Simulation summary

compound  symmetry  system  method  result
ordered BaZn₀.₅Cd₀.₅OS  Cm  -  SevenNet-0+D3(BJ) (machine-learned potential)  compression modulus 56 GPa
Ba2MgB2O6  R-3m  Ga substituting for B, 1 in 8  r²SCAN  calculated largest eigenvalue gap in the neighborhood of the Fermi level 4.614 eV; calculated highest occupied to lowest unoccupied eigenvalue gap 4.614 eV
(010)-oriented Sr₂GeO₄ surface  Fddd  10.4 Å film  r²SCAN  surface energy γ 1.05 J/m2
Mg₂Au₂Ag  P4/mbm  neutral antisite Au on the Mg sublattice, 30-atom cell  r²SCAN  mean outward relaxation of the nearest neighbours around the defect 0.026 angstrom; maximum host-atom displacement 0.236 angstrom
PdFeOTe  P4/nmm  -  PBEsol  lowest Γ-point phonon frequency excluding acoustic modes (imaginary reported as negative) 34.94 1/cm
LiCu2TaS4  P-42m  -  PBEsol  mean high-frequency relative permittivity 4.965; directionally averaged long-wavelength refractive index 2.228
Fe₂Pd₂NiPt₅  P1  -  EAM (force field)  volume 13.6 Å³ per atom
SnC  P2/m  -  r²SCAN  volume 23.0 Å³ per atom
Cs₂UI₆  P-3m1  -  HISS  highest spin moment of any atom 1.992 μ_B
AcCN2F  P21/m  (010) surface, 12.3 Å film  PBEsol  E_vac − E_CBM 1.16 eV
Sr₆Ga₅N  R-3c  neutral Sr vacancy, 24-atom cell, from the pure elements  r²SCAN  formation energy 1.73 eV
Pd₄Ge  Cmmm  -  HSE06  density of states within about 0.2 eV of the Fermi energy 0.287 states/eV per atom